DFT results

Calculations on Ba3SrGa4Si4 (space group P-6m2) with WC (remark: doubtful: it includes the strain energy of another functional's geometry) yield a mixing energy relative to SrGaSi and BaGaSi in the P$\bar{6}$m2 structure of 4.598 meV atom⁻¹.